| crystal | case | method | remark | result |
|---|---|---|---|---|
| substitutional O on the B site next to V_N in suspended monolayer h-BN | - | r2SCAN+rVV10 | the same atoms are lower as another defect; the conduction band edge is a weakly bound state; such values missed their lab check | (+/0) CTL below the CBM 5.46 eV; (0/−) CTL below the CBM 0.90 eV |
| MoF6/CH3CH(CH3)OH thermal ALD process for Mo on Mo(110) | doses: 10 Pa for 2 s then 100 Pa for 10 s, with 5 s purges | a mean-field microkinetic model on rev-vdW-DF2 (worse than guessing on published processes) | this model missed its lab check; no growth of Mo; that may be false, as this functional puts deposition too far uphill | net per-cycle Mo growth at 100 °C 0.00 atoms/nm²; net per-cycle Mo growth at 200 °C 0.00 atoms/nm² |